bixbyite In2O3, vacancy–Ga defect pair (Va_In–Ga_In), at In sites with 6 O neighbors (average 2.19 Å) and 6 O neighbors (average 2.19 Å), spin moment 3 μB in the +2 charge state and 2 μB in the +1 charge state by DD-r²SCAN (remark: the same atoms are lower as another defect; such values missed their lab check) => vertical emission energy if radiative (electron capture at charge +2) 1.24 eV, vertical photoionization energy (electron release from charge +1) 3.49 eV
wurtzite AlN (space group P63mc, hexagonal), vacancy–Sc defect pair (Va_N–Sc_Al), charge -1, spin 1, about Cs symmetry, nucleus: Al with 4 N at 1.89 to 1.90 Å, 4.84 Å from the atom with the most spin by PBEsol on HSE06 geometries (remark: the isotropic part lacks core polarization) => isotropic ²⁷Al hyperfine coupling a 7.88 MHz, axial ²⁷Al hyperfine coupling b (A∥ = a + 2b) 0.65 MHz
SiH3N(CH3)2* dissociation to N(CH3)2* and SiH3* on the Si-terminated NbSi2(10-12) surface at a precoverage of 16.9 Nb nm⁻², supercell area of 1.53 nm² by RPBE//rev-vdW-DF2 (remark: the surface itself rearranges; counts from the reactant's rearranged layer; the layer is metastable; only an estimate, as no saddle converged; the clean surface's value is doubtful) => energy of the transition state less that on the clean surface, both relative to the gas -1.45 eV
ordered Hf0.5Zr0.5O2 (space group Pc, monoclinic), vacancy–Al defect pair (Va_O–Al_Zr), polar orthorhombic phase, Hf and Zr in alternate (001) planes, charge 0, spin 1/2, on the O site with 2 Hf and 2 Zr at a mean 2.19 Å, about C1 symmetry, nucleus: Zr with 6 O at 2.04 to 2.24 Å, with the most spin by r²SCAN on HSE06 geometries (remark: hardly checked against measurements for such a metal; the orbital term is left out, and may be large; the isotropic part lacks core polarization; in a test radical the isotropic part was over 25% off the all-electron value) => axial ⁹¹Zr hyperfine coupling b (A∥ = a + 2b) -12.5 MHz
Sc- and P-codoped o-HfO2 (Pca2₁), Sc at 6.25% and P at 6.25% of the cation sublattice, zero external stress, single Hf28Sc2P2O64 SQS cell, concerted ferroelectric switching by O migration across the cation layers via Pbcm by LDA (remark: the same calculation in r2SCAN+rVV10 missed its lab check; real films switch at far lower fields) => intrinsic coercive field from the path's steepest slope (forward) 29.6 MV/cm, intrinsic coercive field from the path's steepest slope (backward) 38.9 MV/cm
the reaction SiHCl3* → SiCl3* + H* on Ni/Si-terminated NiSi(111) precovered with 1.9 (Cp) per nm², 1.54 nm² cell by harmonic transition-state theory on RPBE//rev-vdW-DF2 (remark: the saddle is mainly another motion than the bond's breaking; may be too fast, as any rise to the separated fragments isn't counted) => log10 of the reaction probability per collision from the gas (300 °C, if the layer doesn't block it) -9.5
gaseous Cu(NMe2), name: (dimethylamido)copper by G0W0@ωB97X-D3(BJ)//ωB97X-D3(BJ) (remark: not checked against measurements) => binding energy of occupied level 1 (counted from the highest, with levels of like energy grouped) 7.1 eV, binding energy of occupied level 2 (counted from the highest, with levels of like energy grouped) 8.9 eV, binding energy of occupied level 3 (counted from the highest, with levels of like energy grouped) 10.3 eV, binding energy of occupied level 4 (counted from the highest, with levels of like energy grouped) 10.5 eV, binding energy of occupied level 5 (counted from the highest, with levels of like energy grouped) 11.3 eV, binding energy of occupied level 6 (counted from the highest, with levels of like energy grouped) 12.3 eV
atomic Mg on a single ZrS2 sheet (1T polytype, isolated adatom) by rev-vdW-DF2 (remark: the same calculation in r2SCAN+rVV10 missed its lab check on metal adatoms) => adsorption energy from the free atom (negative if bound) -1.801 eV
the aqueous equilibrium [Ce(H2O)8]³⁺ + C2H4O7P2⁴⁻ ⇌ [Ce(C2H4O7P2)(H2O)4]⁻ + 4 H2O, ligand, in any protonation state: 1-hydroxyethane-1,1-diphosphonate by LC-ωPBE-D3(BJ)/SMD//B3LYP-D4 with no outer waters (remark: the same calculation in ωB97M-V/SMD missed its lab check; the method's mean absolute error on like measurements is 10.4 log units) => log10 of the binding constant at 25 °C 34.1
a-In-Ga-O (cation ratio In:Ga = 1:5), O atom (bonded to 1 In and 2 Ga; 2.48 Å from the defect) at interstitial H (charge -1; as H on metal; nearest metals Ga at 1.5 Å, Ga at 2.6 Å, Ga at 2.7 Å, In at 2.8 Å and Ga at 3.1 Å) by LAK on r²SCAN geometries (remark: such values missed their lab check; a learned potential made the glass; usually not the lowest form at this charge; includes a lasting rearrangement of the glass; the sign means little, as η is near 1) => quadrupole coupling C_Q of ¹⁷O 4.91 MHz
InAs (space group F-43m) doped with 2.8×10²⁰ cm⁻³ Sb occupying 1.56% of the As sublattice, neutral dopants in a periodic supercell, lattice constants fixed at the undoped r2SCAN+rVV10 values, without SOC by r2SCAN (remark: not checked against measurements) => number of free carriers per dopant in the host's bands 0.00
an O vacancy near the interface of Al2O3 on In-terminated InP(001), 0.7 Å into the amorphous Al2O3 from interface 2, the lower cation-terminated (001) face of InP against Al2O3, at a site bonded to 2 Al + 1 In by TASK (remark: one site in one model; a lower structure may be missing; the same calculation in HSE06 missed its lab check) => effective correlation energy U (charge +1) 0.17 eV
zinc-blende InP (space group F-43m), Nb on In's site, net spin 0 μB at charge +2 and 1 μB at charge +1 by r2SCAN => mass-weighted displacement ΔQ between the charge states (+2/+1) 1.37 amu^½ Å, largest displacement of an atom between the charge states (+2/+1) 0.05 Å
solid Ir2(cod)2Cl2, molecular crystal, space group 61 (Pbca), unit cell of 8 formula units by rev-vdW-DF2 => shortest intermolecular Ir-C contact 3.83 Å
gas-phase ligand-exchange reaction SnHCl + AlH3 → SnH2 + AlH2Cl by PBE0-D3(BJ)//ωB97X-D3(BJ) (remark: not checked against measurements) => reaction enthalpy at 298 K -26.2 kJ/mol
zinc-blende CdS (space group F-43m), Te on S's site by r²SCAN with HSE06 band edges => highest stable charge 1 e, lowest stable charge 0.00 e
GaAs (F-43m) with a substitutional scandium concentration of 1.4×10²¹ cm⁻³ (6.25% of the gallium sublattice), neutral dopants on a regular lattice, r2SCAN cell of the dopant-free crystal, SOC off by TASK on r²SCAN geometries (remark: the same calculation in HSE06 missed its lab check) => calculated change in the band gap on doping (between the host-like band edges) 0.298 eV
sinoite (Si2N2O), vanadium-on-Si substitution, charge 0, spin 1/2, about C1 symmetry, nucleus: Si with 1 O at 1.62 Å and 3 N at 1.71 to 1.73 Å, 2.97 Å from the atom with the most spin by HSE06 (remark: the isotropic part lacks core polarization) => isotropic ²⁹Si hyperfine coupling a -15.3 MHz, axial ²⁹Si hyperfine coupling b (A∥ = a + 2b) -1.24 MHz
fluorinated monoclinic HfO2(-111), with 18.3 F per nm², recoil ejection of F from the surface, kick along the outward normal to the F atom, which has 1 F-Hf bond to the surface and is outermost, 1.31 nm² cell at 0 K by r²SCAN molecular dynamics (remark: not checked against measurements) => outward kinetic energy left to the F once it has escaped (estimated after a recoil of 7.656 eV) 0.06 eV, outward kinetic energy left to the F once it has escaped (estimated after a recoil of 8.077 eV) 0.49 eV, outward kinetic energy left to the F once it has escaped (estimated after a recoil of 10.31 eV) 2.70 eV
reaction Al(C2H5)2(EtCp)* → Al(C2H5)(EtCp)* + C2H5* on Al-terminated NiAl(100) by r²SCAN+rVV10//rev-vdW-DF2 (remark: the same calculation in rev-vdW-DF2 missed its lab check; an adsorbate's ring lies on the surface, and has nearly left its metal) => activation barrier from the adsorbed reactant 0.58 eV
a-Al2SiO5, reaction Si-O + H2 → Si-H + H-O of one molecule with one Si-O bond, for one representative 1.61 Å Si–O bond, attacked Si coordinated by 4 O, leaving O by 2 Si, Si–O–Si angle 144° by r²SCAN+rVV10 (remark: a learned potential made the glass; other bonds change too) => zero-point correction to the transition-state energy (relative to the free gas and the empty glass) 0.13 eV
WCl5 adsorbed on fluorinated rutile TiO2(110), with 5.2 terminal F and 5.2 bridging F per nm², coverage 0.87 per nm², intact by rev-vdW-DF2//r²SCAN+rVV10 (remark: not checked against measurements; a self-trapped state could be lower; the gap nearly closes, so it's sensitive to the cell and method; depends on the slab's thickness; the surface is metastable, as it has a lower form) => adsorption energy (negative if bound) -1.28 eV
a Si vacancy with 3 N in place of 3 C beside it near the interface of SiO2 on the polar faces of 4H-SiC, 3.2 Å into the 4H-SiC from interface 1, the Si face, (0001), of 4H-SiC against SiO2 by r2SCAN (remark: one site in one model; not checked against measurements) => passivation reaction energy (negative if exothermic) exchanging atoms with N2 molecules and graphite (Fermi level at mid-gap of 4H-SiC) -9.38 eV
HNMe2 adsorbed on β-Si3N4(10-10) with 4.5 NH2 and 4.5 NH per nm², non-dissociative adsorption, θ = 0.76 nm⁻² by rev-vdW-DF2//r²SCAN+rVV10 (remark: not checked against measurements) => adsorption energy (negative if bound) -0.56 eV